Computed values

Formula, Symmetry, Case, Functional, Remark, Result, experiment
altaite (PbTe), -, applied [110]–[001] shear of +3.6%, rSCAN, -, energy relative to the unstrained cell 2.200 meV/atom; shear stress 0.562 GPa, -
orthorhombic MoMg3N4, No. 31, ε_biax = +0.75% in the (010) plane, HSE06+BSE, -, binding energy of the lowest direct exciton 0.865 eV; energy of the lowest bright exciton 3.811 eV; refractive index at 589 nm with excitons 2.426, -
rhombohedral NbTiVS6, No. 146, in the unit cell of VHfNbS6, r2SCAN+D3(BJ), -, density of states within about 0.2 eV of the Fermi level 0.399 states/eV per atom; spin polarisation near the Fermi level 90.63 %; largest spin moment on one atom 1.500 μB, -
rhombohedral In3B5P6As2, No. 160, -, PET-OMAD-S (machine-learned potential), without LO-TO splitting, highest zone-center phonon 775 cm-1, -
monoclinic Ga2Au2Pd3, No. 12, -, HSE06, -, density of states within about 0.2 eV of the Fermi level 0.273 states/eV per atom, -
monoclinic ReVSe4, No. 8, at 4 gigapascals, rVV10, -, density of states within about 0.2 eV of the Fermi level 0.394 states/eV per atom, -
trigonal ordered CaAl0.5Ga0.5SnH, No. 156, -, HSE06, -, theoretical band gap 0.8 eV, -
rhombohedral Sc2CF2, No. 166, -, r2SCAN+D3(BJ), doubtful, hole mass (harmonic mean over directions) 1.071 m_e, -
tetragonal Cu2EuBaSe2F2, No. 99, ε_biax = +2% in the (001) plane, mBEEF, -, magnetic moment 0.9 μB/atom, -
tetragonal ordered CaMg0.5Hg0.5Sb2, No. 119, -, MACE-MPA-0 (machine-learned potential), -, volume 28 Å³/atom, -
C12H12Cl4CuN2, P-1, -, r2SCAN+D3(BJ)-ATM, -, largest spin moment on one atom 0.553 μB, -
rhombohedral BiLaZn2O6, No. 148, -, MACE-MPA-0+D3(BJ) (machine-learned potential), -, bulk modulus 127 GPa, -
Ca2Cu3PdGe2P2, C2, +2.4% biaxial strain in the (001) plane, BEEF-vdW, -, density of states within about 0.2 eV of the Fermi level 0.260 states/eV per atom, -
HfMnAu6, C2/m, +3.6% uniaxial strain along [010], r2SCAN, -, magnetic moment 0.6 μB/atom, -
monoclinic C5H8O3S2, No. 14, at 2 gigapascals, rVV10, -, electron effective mass 1.94 m_e, -
C5H10N2O6, P21, -, r2SCAN+D3(BJ), without LO-TO splitting, highest zone-center phonon 3643 cm-1, -
NpSn3, P4/mmm, +1.5% biaxial strain in the (100) plane, HSE06, -, density of states within about 0.4 eV of the Fermi level 0.431 states/eV per atom; largest spin moment on one atom 3.830 μB, "unstrained NpSn3 (AuCu3 type, Pm-3m): ordered moment = 0.3 μB (for Np, Mössbauer resonance)"
trigonal NiCo2HfSi5, No. 156, +1.6% [0001] uniaxial strain, r2SCAN, -, volume 14 Å³/atom, -
TaMoCo4, P-3m1, -, r2SCAN, -, formation energy 0.0 eV/atom, -
rhombohedral In2PtGeO6, No. 146, +3.6% [0001] uniaxial strain, vdW-DF2, -, volume 14 Å³/atom, -
monoclinic Ag2BaGeSe3S, No. 8, ε_biax = -1.5% in the (010) plane, r2SCAN, -, volume 26 Å³/atom, -
cubic ordered Cs3Ta0.5Nb0.5S4, No. 215, -, PBEsol, -, formation energy -1.2 eV/atom, -
Ag4InGaB2S8, C2, -, HSE06, -, formation energy -0.4 eV/atom, -
monoclinic ordered Mg0.4Cd0.4Zn0.2Te, No. 8, -, MACE-MPA-0 (machine-learned potential), -, formation energy -0.6 eV/atom, -